PBE gives TaRuN in P4/nmm an a-axis length of 3.024 Å and a lattice constant c of 7.980 Å.
PBEsol predicts that phosphorus incorporated on the silicon sublattice in B20 iron monosilicide (6.25% P doping) has an a-axis length of 4.420 Å, an average distance from the impurity site to the 13 nearest atoms of 2.537 Å and a lattice volume change on a per-atom basis of -0.197 %.
PBE predicts that Mn₂HgS₃ in Imm2 has an a-axis length of 4.074 Å, a b of 12.16 Å, a lattice constant c of 5.737 Å, a calculated density of 4.753 g/cm^3, a mean nearest-neighbor separation of 2.453 Å and a shortest nearest-neighbor distance of 2.417 Å.
PBEsol predicts that Ti substituting for Ta (site 3 of 3) in Ta3SbO10 in Pm (1 in 6) has an a-axis length of 5.438 Å, a b of 3.562 Å, a lattice constant c of 12.28 Å, an average distance from the impurity site to the 5 nearest atoms of 1.882 Å and a lattice volume change on a per-atom basis of 2.462 %.